compound; space group; case; functional; result; measured
TaW3S8; Pmm2, #25; -; r²SCAN+D3(BJ); density of states within about 0.4 eV of the Fermi energy 0.237 states/eV per atom; -
Mg3S2Se; P3m1, #156; P on the S site (P_S) (site 2 of 2), 1 in 8; PW91; "net μ_spin per cell 1 Bohr magnetons; maximum local spin moment 0.630 Bohr magnetons"; -
rock-salt PbTe; Fm-3m; (001) surface, 9.6 Å film; LDA; CBM depth below vacuum 3.95 eV; PbTe (Fm-3m): electron affinity 4.7 eV
cuprite (Cu2O); -; (111) surface plane, 7.5 Å film; PBE; CBM depth below vacuum 4.28 eV; Cu2O (cuprite, Pn-3m): electron affinity 3.1 eV (300 K, approximate)